TASK gives Hf_In with added H near the a-HfO2/a-In2O3 interface (a-In2O3 side of interface 1, d = 3.0 Å) (remark: one site in one model; one charge is only metastable; the glass itself may hold the carrier; the same calculation in HSE06 missed its lab check) a trap energy ET − EV for the +3/+2 transition, with respect to the a-In2O3 valence band of -0.47 eV.